Simulation summary

Formula  Symmetry  Case  Theory  Remark  Result
HfSiO4  I41/amd  Ti on Hf's site, charge -1, spin 1/2, about D2d symmetry, nucleus: Ti with 8 O at 2.12 to 2.27 Å, part of the defect and with the most spin  PBEsol on HSE06 geometries  transition-metal guests' couplings missed their lab check; much of the isotropic part may be the PAW potential's error; the orbital term is left out, and may be large  isotropic hyperfine parameter a for ⁴⁷Ti 38.4 MHz
ferroelectric orthorhombic HfO2  -  Ti–Zr complex (Ti_Hf–Zr_Hf), charge +1, spin 1/2, about C1 symmetry, nucleus: Ti with 7 O at 1.88 to 2.27 Å, part of the defect, 2.15 Å from the atom with the most spin  DD-PBE0 on HSE06 geometries  transition-metal guests' couplings missed their lab check; a lower, rearranged state exists; much of the isotropic part may be the PAW potential's error; the electron may be partly the host's own; the orbital term is left out, and may be large  isotropic hyperfine parameter a for ⁴⁷Ti 3.22 MHz
monoclinic ZrO2  P2_1/c, monoclinic  Ti substitutional on Zr (Ti_Zr), charge -1, spin 1/2, about C1 symmetry, nucleus: Ti with 7 O at 2.03 to 2.34 Å, part of the defect and with the most spin  r2SCAN on HSE06 geometries  transition-metal guests' couplings missed their lab check; much of the isotropic part may be the PAW potential's error; the orbital term is left out, and may be large; in a test radical the isotropic part was over 25% off the all-electron value  isotropic hyperfine parameter a for ⁴⁷Ti 22.8 MHz
rutile TiO2  P42/mnm  Ir on Ti's site, charge +3, spin 1, about D2h symmetry, nucleus: Ti with 6 O at 1.84 to 2.10 Å, 3.08 Å from the atom with the most spin, mean of 2 alike  PBEsol on HSE06 geometries  hardly checked against measurements for such a metal; the ground state is unsure  isotropic hyperfine parameter a for ⁴⁷Ti -5.21 MHz; A_dip(⁴⁷Ti) (A∥ = A_iso + 2A_dip) -1.18 MHz